Q: What does LAK on r2SCAN geometries give for an O atom (bonded to 2 In and 1 Ga; 3.18 Å from the defect) at an O vacancy (charge +2; the missing O was bonded to 3 In and 1 Ga; nearest metals In at 2.1 Å, Ga at 2.3 Å, In at 2.5 Å, In at 3.0 Å and Ga at 3.3 Å) in amorphous InGaZnO4 (remark: such values missed their lab check; a learned potential made the glass; includes a lasting rearrangement of the glass)?
A: The ¹⁷O QCC (C_Q) is 4.33 MHz.

Task: estimate the LAK on r2SCAN geometries result for an O atom (bonded to 2 In and 2 Zn; 3.62 Å from the defect) at interstitial H (charge -1; as a hydroxyl; nearest metals Zn at 2.4 Å, Zn at 2.6 Å, Ga at 2.7 Å, In at 2.8 Å and In at 2.8 Å) in amorphous In-Ga-Zn oxide (In:Ga:Zn = 4:2:3) (remark: such values missed their lab check; a learned potential made the glass; metals trap two of the electrons, and in HSE06 such forms are almost never as stable as charge +1).
Answer: ¹⁷O QCC (C_Q) -1.81 MHz

Q: What does HSE06 on r2SCAN geometries give for an O atom (bonded to 3 Ga; 3.48 Å from the defect) at an O vacancy (charge +2; the missing O was bonded to 3 Ga; nearest metals Ga at 2.2 Å, Ga at 2.3 Å, Ga at 2.7 Å, Ga at 3.3 Å and Ga at 3.8 Å) in amorphous Ga2O3 (remark: such values missed their lab check; a learned potential made the glass)?
A: The ¹⁷O QCC (C_Q) is 5.20 MHz.

Task: estimate the DFT-r2SCAN result for an O atom (bonded to 1 In and 2 Ga; 3.91 Å from the defect) at an O vacancy holding one H (charge -1; as H on metal; the missing O was bonded to 1 In and 2 Ga; nearest metals Ga at 1.8 Å, Ga at 1.8 Å, In at 2.1 Å, Ga at 3.6 Å and Ga at 3.6 Å) in amorphous In-Ga-Zn oxide (In:Ga:Zn = 2:3:1) (remark: such values missed their lab check; a learned potential made the glass; it may ionize in a larger cell; metals trap two of the electrons, and in HSE06 such forms are almost never as stable as charge +1).
Answer: ¹⁷O QCC (C_Q) 6.29 MHz and quadrupolar asymmetry 0.14

Q: What does LAK on r2SCAN geometries give for an O atom (bonded to 2 Ga and 2 Zn; 3.82 Å from the defect) at interstitial H (charge -1; as a hydroxyl; nearest metals Ga at 2.4 Å, Ga at 2.4 Å, Ga at 2.5 Å, Ga at 2.5 Å and Ga at 2.6 Å) in amorphous oxide of Ga and Zn in the atomic ratio 2:1 (remark: such values missed their lab check; a learned potential made the glass; metals trap two of the electrons, and in HSE06 such forms are almost never as stable as charge +1)?
A: The ¹⁷O QCC (C_Q) is -2.78 MHz.

Task: estimate the HSE06 on r2SCAN geometries result for an O atom (bonded to 2 In and 2 Zn; 2.75 Å from the defect) at an O vacancy holding one H (charge +1; as H on metal; the missing O was bonded to 1 In and 2 Zn; nearest metals Zn at 1.8 Å, Zn at 1.9 Å, In at 2.8 Å, Zn at 2.8 Å and Zn at 3.3 Å) in amorphous 1:1:2 indium-gallium-zinc oxide (remark: such values missed their lab check; a learned potential made the glass; the sign means little, as η is near 1).
Answer: ¹⁷O QCC (C_Q) -2.91 MHz

Task: estimate the DFT-r2SCAN result for an O atom (bonded to 1 In, 1 Ga and 2 Zn; 2.94 Å from the defect) at interstitial H (charge -1; as H on metal; nearest metals Zn at 1.6 Å, Ga at 2.2 Å, Zn at 2.7 Å, Ga at 2.9 Å and In at 3.0 Å) in amorphous 1:3:2 indium-gallium-zinc oxide (remark: such values missed their lab check; a learned potential made the glass; usually not the lowest form at this charge).
Answer: ¹⁷O QCC (C_Q) 2.78 MHz and quadrupolar asymmetry 0.09

Q: What does DFT-r2SCAN give for an O atom (bonded to 2 In, 1 Ga and 2 Zn at 1.97 to 2.60 Å) in amorphous 2:2:1 indium-gallium-zinc oxide (no defects, quench #3) (remark: such values missed their lab check; a learned potential made the glass)?
A: The ¹⁷O QCC (C_Q) is -2.44 MHz and the quadrupolar asymmetry is 0.77.

Task: estimate the DFT-r2SCAN result for an O atom (bonded to 2 In and 2 Zn; to 3 In and 1 Zn without the defect; 2.35 Å from the defect) at an O vacancy holding two H (charge +2; as one H on metal and a hydroxyl; the missing O was bonded to 2 In and 1 Zn; nearest metals Zn at 1.9 Å, In at 2.0 Å, In at 2.3 Å, In at 3.2 Å and In at 3.4 Å) in amorphous oxide of In and Zn in the atomic ratio 1:1 (remark: such values missed their lab check; a learned potential made the glass).
Answer: ¹⁷O QCC (C_Q) 3.20 MHz and quadrupolar asymmetry 0.37

Q: What does r2SCAN with semicore states give for an O atom (bonded to 3 In at 2.07 to 2.13 Å) in amorphous oxide of In and Ga in the atomic ratio 3:1 (no defects, quench #4) (remark: such values missed their lab check; a learned potential made the glass)?
A: The ¹⁷O QCC (C_Q) is 5.89 MHz.

Q: What does HSE06 on r2SCAN geometries give for an O atom (bonded to 1 In and 3 Zn; 3.13 Å from the defect) at an O vacancy (charge 0; the missing O was bonded to 1 In, 1 Ga and 1 Zn; nearest metals Zn at 1.5 Å, Ga at 1.7 Å, In at 2.7 Å, Zn at 3.2 Å and Zn at 3.4 Å) in amorphous 5:1:6 indium-gallium-zinc oxide (remark: such values missed their lab check; a learned potential made the glass; it may ionize in a larger cell)?
A: The ¹⁷O QCC (C_Q) is 2.24 MHz.

Q: What does HSE06 on r2SCAN geometries give for an O atom (bonded to 1 In and 3 Zn; 3.60 Å from the defect) at an O vacancy holding one H (charge -1; as H on metal; the missing O was bonded to 2 In and 1 Ga; nearest metals In at 2.0 Å, In at 2.3 Å, Ga at 2.4 Å, Ga at 3.0 Å and Zn at 3.5 Å) in amorphous In-Ga-Zn oxide (In:Ga:Zn = 3:1:2) (remark: such values missed their lab check; a learned potential made the glass; metals trap two of the electrons, and in HSE06 such forms are almost never as stable as charge +1)?
A: The ¹⁷O QCC (C_Q) is 3.11 MHz.

Q: What does DFT-r2SCAN give for an O atom (bonded to 1 In, 2 Ga and 1 Zn; to 1 In and 3 Zn without the defect; 2.81 Å from the defect) at interstitial H (charge -1; as a hydroxyl; nearest metals Ga at 2.5 Å, Ga at 2.6 Å, Ga at 2.6 Å, In at 2.7 Å and Ga at 3.4 Å) in amorphous 1:2:1 indium-gallium-zinc oxide (remark: such values missed their lab check; a learned potential made the glass; metals trap two of the electrons, and in HSE06 such forms are almost never as stable as charge +1; includes a lasting rearrangement of the glass)?
A: The ¹⁷O QCC (C_Q) is -2.55 MHz and the quadrupolar asymmetry is 0.24.